Computed values

| compound | system | method | remark | O 1s binding energy shift in the initial-state approximation, relative to the O mean in the pristine film [eV] | change in the atom's initial-state O 1s binding energy on introducing the defect [eV] |
|---|---|---|---|---|---|
| amorphous 4:2:3 indium-gallium-zinc oxide | O atom (bonded to 1 In, 1 Ga and 1 Zn; to 1 In, 2 Ga and 1 Zn without the defect; 2.93 Å from the defect) at an O vacancy (charge +2; the missing O was bonded to 3 In and 1 Ga; nearest metals In at 2.0 Å, In at 2.4 Å, In at 2.7 Å, Ga at 2.9 Å and In at 3.2 Å) | r²SCAN | not checked against measurements; a learned potential made the glass; without the cell's charged background, about 0.2 eV higher per unit of positive charge; with the core hole its sign may differ | -0.35 | -0.48 |
| low-density a-InGaZnO4 (ρ = 4.75 g/cm³) | O atom (bonded to 1 In and 2 Ga; 3.24 Å from the defect) at an O vacancy (charge 0; the missing O was bonded to 1 In and 1 Ga; nearest metals In at 1.6 Å, Ga at 1.6 Å, In at 3.2 Å, Zn at 3.6 Å and Ga at 3.8 Å) | r²SCAN | not checked against measurements; a learned potential made the glass; with the core hole its sign may differ | -0.01 | -0.07 |
| amorphous In-Ga-Zn oxide (In:Ga:Zn = 2:1:2) | O atom (bonded to 1 In, 1 Ga and 1 Zn; 3.21 Å from the defect) at an O vacancy holding one H (charge +1; as H on metal; the missing O was bonded to 1 In, 1 Ga and 1 Zn; nearest metals Ga at 1.8 Å, Zn at 1.9 Å, In at 2.2 Å, In at 3.5 Å and Ga at 3.5 Å) | r²SCAN | not checked against measurements; a learned potential made the glass; without the cell's charged background, about 0.2 eV higher per unit of positive charge; with the core hole its sign may differ | -0.23 | 0.10 |
| amorphous ternary oxide containing gallium and zinc in a mole ratio of 1 to 1 | O atom (bonded to 2 Ga and 1 Zn; 2.71 Å from the defect) at interstitial H (charge -1; as H on metal; nearest metals Zn at 1.7 Å, Zn at 1.9 Å, Ga at 2.4 Å, Ga at 3.2 Å and Zn at 3.3 Å) | r²SCAN | not checked against measurements; a learned potential made the glass; usually not the lowest form at this charge; without the cell's charged background, about 0.2 eV higher per unit of positive charge; with the core hole its sign may differ | 0.08 | -0.03 |
| amorphous In-Ga-Zn oxide (In:Ga:Zn = 3:1:2) | O atom (bonded to 2 In and 1 Zn; 3.06 Å from the defect) at interstitial H (charge -1; as a hydroxyl; nearest metals Ga at 2.5 Å, In at 2.8 Å, Zn at 2.8 Å, Zn at 3.2 Å and Ga at 3.3 Å) | r²SCAN | not checked against measurements; a learned potential made the glass; it may ionize in a larger cell; metals trap two of the electrons, and in HSE06 such forms are almost never as stable as charge +1; without the cell's charged background, about 0.2 eV higher per unit of positive charge; with the core hole its sign may differ | -0.74 | -0.03 |
| amorphous 1:1:4 indium-gallium-zinc oxide | O atom (bonded to 2 In and 2 Zn; 2.78 Å from the defect) at an O vacancy holding one H (charge +1; as H on metal; the missing O was bonded to 1 In and 3 Zn; nearest metals Zn at 1.9 Å, Zn at 1.9 Å, Zn at 1.9 Å, In at 2.4 Å and Zn at 3.4 Å) | r²SCAN | not checked against measurements; a learned potential made the glass; without the cell's charged background, about 0.2 eV higher per unit of positive charge; with the core hole its sign may differ | 0.51 | 0.47 |
| amorphous In-Ga-Zn oxide (In:Ga:Zn = 2:1:1) | O atom (bonded to 1 In, 1 Ga and 1 Zn; 3.93 Å from the defect) at interstitial H (charge +1; as a hydroxyl; nearest metals Zn at 2.5 Å, Ga at 2.5 Å, In at 2.6 Å, Ga at 2.7 Å and In at 2.8 Å) | r²SCAN | not checked against measurements; a learned potential made the glass; without the cell's charged background, about 0.2 eV higher per unit of positive charge; with the core hole its sign may differ | -0.16 | 0.05 |
| amorphous Ga2O3 | O atom (bonded to 3 Ga; 3.16 Å from the defect) at an O vacancy holding two H (charge +2; as one H on metal and a hydroxyl; the missing O was bonded to 3 Ga; nearest metals Ga at 1.8 Å, Ga at 1.9 Å, Ga at 2.2 Å, Ga at 2.8 Å and Ga at 2.9 Å) | r²SCAN | not checked against measurements; a learned potential made the glass; without the cell's charged background, about 0.2 eV higher per unit of positive charge; with the core hole its sign may differ | 0.15 | 0.02 |
| amorphous ternary oxide containing gallium and zinc in a mole ratio of 1 to 2 | O atom (bonded to 1 Ga and 2 Zn; 3.63 Å from the defect) at an O vacancy holding two H (charge 0; as two H on metals; the missing O was bonded to 1 Ga and 3 Zn; nearest metals Zn at 1.6 Å, Ga at 1.9 Å, Zn at 1.9 Å, Zn at 3.0 Å and Zn at 3.2 Å) | r²SCAN | not checked against measurements; a learned potential made the glass; with the core hole its sign may differ | 0.00 | 0.17 |
| amorphous In-Ga-Zn oxide (In:Ga:Zn = 3:2:1) | O atom (bonded to 1 In, 1 Ga and 1 Zn; 3.06 Å from the defect) at interstitial H (charge +1; as a hydroxyl; nearest metals Zn at 2.4 Å, Ga at 2.5 Å, In at 2.6 Å, In at 2.9 Å and Ga at 3.0 Å) | r²SCAN | not checked against measurements; a learned potential made the glass; without the cell's charged background, about 0.2 eV higher per unit of positive charge; with the core hole its sign may differ | 0.03 | -0.02 |
| amorphous 4:1:1 indium-gallium-zinc oxide | O atom (bonded to 2 In, 1 Ga and 1 Zn; 3.66 Å from the defect) at interstitial H (charge -1; as a hydroxyl; nearest metals Ga at 2.5 Å, In at 2.6 Å, In at 2.7 Å, Ga at 2.8 Å and In at 3.1 Å) | r²SCAN | not checked against measurements; a learned potential made the glass; metals trap two of the electrons, and in HSE06 such forms are almost never as stable as charge +1; includes a lasting rearrangement of the glass; without the cell's charged background, about 0.2 eV higher per unit of positive charge; with the core hole its sign may differ | 0.26 | -0.02 |
| amorphous 10:1:1 indium-gallium-zinc oxide | O atom (bonded to 3 In and 1 Zn; 3.17 Å from the defect) at an O vacancy holding two H (charge +2; as one H on metal and a hydroxyl; the missing O was bonded to 2 In, 1 Ga and 1 Zn; nearest metals In at 2.1 Å, Zn at 2.2 Å, In at 2.2 Å, Ga at 2.4 Å and Ga at 3.7 Å) | r²SCAN | not checked against measurements; a learned potential made the glass; without the cell's charged background, about 0.2 eV higher per unit of positive charge; with the core hole its sign may differ | 0.36 | 0.20 |